Computed values

Crystal; Symmetry; Case; Method; Remark; Result
shorted FeCAP made of (001)-oriented Pca21 Hf₀.₅Zr₀.₅O₂ and (111)-oriented, titanium-terminated TiN electrodes; -; 8 cation planes thick, ordered alloy, rock-salt TiN strained to fit the film, abrupt single-domain model, polarization counted from cubic fluorite, with 1/2 O removed and 1/2 F added for each outermost cation at its top interface, polarized away from the top interface; spin-polarized r2SCAN+rVV10 on geometries relaxed without spin; "the same calculation in HSE06 missed its lab check; the film became distorted at an interface"; "n-type SBH (polarization away from the interface) 0.93 eV; electron Schottky barrier height with polarization pointing toward the interface 0.40 eV; hole Schottky barrier height with polarization pointing away from the interface 3.65 eV; p-type Schottky barrier with polarisation pointing towards the interface 4.18 eV"
CuAu-I ordered In₀.₅Ga₀.₅As; P-4m2, #115; hydrogen–tin defect pair (Hᵢ–Sn(In)), In and Ga in alternate (001) planes (the real alloy is mostly random), charge 0, Cs symmetry, local vibrational mode: the highest of 3, mainly a stretch of Sn-H; HSE06 at r2SCAN's lattice; -; ω_harm (64-site cell, 1 k-point) 1447 cm-1
ordered Ga₀.₂₅Al₀.₇₅P; P-43m, #215; calcium atom occupying a gallium lattice site, alloy with an ordered atomic arrangement; DD-RSH-CAM; "a lower state may be missing; a charge may not be stable; a further charge may be stable; this method missed its lab check"; upper limit of the stable charge-state range 1 e
wurtzite GaN; P6₃mc, #186; nitrogen–iron defect pair (Nᵢ–Fe(Ga)), charge -1, spin 3/2, about Cs symmetry, nucleus: Ga with 5 N at 1.92 to 2.03 Å, 3.17 Å from the atom with the most spin; HSE; the isotropic part lacks core polarization; "⁶⁹Ga isotropic hyperfine coupling 14.6 MHz; anisotropic part (A∥ − a_iso)/2 of the ⁶⁹Ga hyperfine interaction 0.97 MHz"